Computed values

FeSeS (P213, No. 198) by r2SCAN meta-GGA → mean atomic volume 14.6 Å^3/atom